DFT results

According to GGA-PBE, ScAsS [P4/nmm] has a formation energy of -1.3 eV per atom.
According to r2SCAN+U, Li₄CoO₅ [P6₃/mmc] has a formation energy of -1.6 eV per atom.
According to r²SCAN, KCaAs [P6̄m2] has a formation energy of -0.8 eV per atom.
Experiment gives FePO4 (heterosite, Pnma) a formation enthalpy of -2.165 eV/atom. At the r2SCAN+U level, FePO₄ [P1] shows a formation energy of -2.2 eV per atom.